Computed values

| Formula | Symmetry | Functional | Donor level depth EC − ED (hydrogenic model) [meV] | Donor Bohr radius [angstrom] | Total (electronic + ionic) dielectric constant ε0 for screening of a point charge |
|---|---|---|---|---|---|
| RbHoO2 | R-3m | r²SCAN | 69.28 | 7.5 | 14.0 |
| HfMgN₂ | I4₁/amd | r²SCAN | 2.9 | 56.4 | 42.8 |
| ordered ZnTe₀.₂Se₀.₈ | R3m | r²SCAN+rVV10 | 18.9 | 39.4 | 9.7 |
| chalcopyrite magnesium silicon arsenide | I4̄2d | r²SCAN | 42.2 | 15.7 | 10.9 |
| SrLi₂GeS₄ | I4̄2m | r²SCAN | 92.7 | 8.7 | 9.1 |
| ordered Cd₀.₂Zn₀.₈Te₀.₂Se₀.₈ | Imm2 | r²SCAN | 16.0 | 44.4 | 10.1 |
| GaCa₃As₃ | Pnma | r²SCAN | 20.8 | 17.6 | 18.2 |
| SnZn₂S₄ | I4̄ | r²SCAN | 44.5 | 18.0 | 9.0 |
| zinc gallium sulfide | P4̄2m | r²SCAN | 45.1 | 18.0 | 8.9 |
| BaGa2Te2Se2 | Cccm | r²SCAN+rVV10 | 50.6 | 14.1 | 10.3 |
| Sc3InS6 | R3 | r²SCAN | 45.9 | 7.2 | 20.7 |
| ordered Mg₀.₅Zn₀.₅Te | P4̄m2 | r²SCAN+rVV10 | 30.8 | 26.6 | 8.8 |
| KSbO2 | C2/c | r²SCAN | 150.8 | 5.51 | 9.2 |
| InSiS₃ | P3̄1m | r²SCAN+rVV10 | 31.1 | 22.2 | 10.5 |
| Al₂ZnSe₂S₂ | C2 | r²SCAN | 73.9 | 12.3 | 7.9 |
| CuAu-I Ga₀.₅Al₀.₅As | - | r²SCAN | 17.3 | 35.2 | 11.7 |
| ordered Mg₀.₅Zn₀.₅SnAs₂ | I4̄ | r²SCAN+rVV10 | 3.9 | 133.0 | 13.8 |
| Zn₃Se₂S | Cc | r²SCAN+rVV10 | 26.0 | 30.5 | 9.0 |
| AgNa₂Sb | Cmcm | r²SCAN+rVV10 | 33.7 | 13.6 | 15.4 |
| ordered Mg₀.₅Hg₀.₅Se | Pmn2₁ | r²SCAN+rVV10 | 11.6 | 49.5 | 12.6 |
| Bi7Ta3O18 | P1 | r²SCAN | 6.0 | 17.3 | 69.6 |
| spinel magnesium thioindate | - | r²SCAN | 50.6 | 12.5 | 11.4 |
| olivine magnesium orthogermanate | - | r²SCAN | 131.0 | 7.5 | 7.4 |
| MgCd2Se3 | Imm2 | r²SCAN+rVV10 | 29.8 | 28.3 | 8.5 |